{"formula": "V6Ni16Si7", "sg": "Fm-3m", "xc": "r²SCAN", "magnetic moment per atom [μB/atom]": 0.12}
{"formula": "CuPF6", "sg": "R-3", "xc": "r²SCAN+rVV10", "ρ_calc [g/cm^3]": 3.88, "E_coh [eV atom⁻¹]": 4.01}
{"formula": "rhombohedral NaYS2 (sodium yttrium sulfide)", "sg": "#166", "xc": "r²SCAN+rVV10", "ΔEf [eV atom⁻¹]": -2.16}
{"formula": "cubic SnMg6O8", "sg": "#225", "xc": "HSE06", "calculated smallest valence-to-conduction band separation at the same k-point [eV]": 5.61, "ρ_calc [g/cm^3]": 4.20, "energy above the convex hull of competing phases [meV atom⁻¹]": 64}
{"formula": "cubic Cu4MgY", "sg": "#216", "case": "(210)-oriented surface", "xc": "r²SCAN", "surface formation energy [J/m^2]": 1.54}
{"formula": "monoclinic BeCuAgSiTe4", "sg": "#7", "xc": "HSE06+D3", "ΔEf [eV atom⁻¹]": -0.19}
{"formula": "cubic FeMn3V4", "sg": "#229", "xc": "r²SCAN", "bulk modulus B0 [GPa]": 96}
{"formula": "tetragonal PdCs2O2", "sg": "#139", "xc": "r²SCAN+rVV10", "highest magnetic moment on any atom [μ_B]": 0.78, "μ_0M_s [T]": 0.00, "min(E_non-FM) − EFM [meV per magnetic atom]": -7}
{"formula": "orthorhombic BeZnSe2", "sg": "#31", "xc": "HSEsol", "calculated bandgap energy [eV]": 3.31}
{"formula": "tetragonal Ta4SrC4", "sg": "#87", "case": "(110)-oriented surface", "xc": "PBEsol", "work function Φ [eV]": 2.15}
{"formula": "orthorhombic AlInMgS4", "sg": "#62", "xc": "r²SCAN+rVV10", "ΔEf [eV atom⁻¹]": -1.25}
{"formula": "hexagonal Mn6Sr5KO18", "sg": "#193", "xc": "r²SCAN", "volume per atom [Å³ per atom]": 11.6}
{"formula": "hexagonal AlInS3", "sg": "#169", "case": "beryllium replacing aluminum (Be(Al))", "xc": "r²SCAN, against HSE06's band edges", "acceptor transition level relative to the valence band maximum [eV]": 0.93, "depth of the deepest CTL from the closest band edge [eV]": 0.93, "acceptor PL peak energy [eV]": 1.24, "classical carrier capture barrier ΔEb [eV]": 0.60}
{"formula": "Hf6CN5", "sg": "C2/m", "xc": "r²SCAN", "ρ_calc [g/cm^3]": 13.58, "energy above the convex hull of competing phases [meV atom⁻¹]": 11, "E_coh [eV atom⁻¹]": 7.60, "density of states at the Fermi level [per eV per atom]": 0.25}
{"formula": "orthorhombic RbSiTe2", "sg": "#42", "xc": "HSE06", "calculated bandgap energy [eV]": 2.25}
{"formula": "cubic Al2Hf", "sg": "#227", "case": "(110)-oriented surface", "xc": "r²SCAN", "work function Φ [eV]": 4.35}
{"formula": "triclinic RbH3C4O4Cl4", "sg": "#2", "xc": "HSE06+D3", "magnetic moment per atom [μB/atom]": 0.00}
{"formula": "orthorhombic Ca2OSe", "sg": "#47", "xc": "the study of doping limits (r²SCAN, against HSE06's band edges)", "p-type doping limit above the VBM [eV]": -0.60, "n-type pinning energy below the CBM [eV]": -0.89}
{"formula": "orthorhombic NiP2 (nickel diphosphide)", "sg": "#62", "xc": "r²SCAN", "shear elastic modulus [GPa]": 63, "modulus of elasticity [GPa]": 162}
{"formula": "Co2Rh", "sg": "Cmcm", "xc": "r²SCAN", "volume per atom [Å³ per atom]": 12.0}
{"formula": "orthorhombic HfInCuS3", "sg": "#63", "xc": "r²SCAN", "ρ_calc [g/cm^3]": 5.98, "energy above the convex hull of competing phases [meV atom⁻¹]": 41, "E_coh [eV atom⁻¹]": 4.68}
{"formula": "monoclinic Co11Nb13Ge12", "sg": "#6", "xc": "r²SCAN", "ΔEf [eV atom⁻¹]": -0.38}
{"formula": "triclinic Mo3Li2Se4", "sg": "#1", "case": "(001)-oriented surface", "xc": "r²SCAN", "surface formation energy [J/m^2]": 0.40}
{"formula": "cubic AlHfAu2", "sg": "#225", "xc": "PBEsol", "bulk modulus B0 [GPa]": 160}